Computed values

DFT-PBEsol predicts that BaSr2Cd6N6 (space group No. 162) has an energy of mixing ΔE_mix (reference states: SrCd2N2 and BaCd2N2, both in space group P-3m1) of 7.631 meV/atom.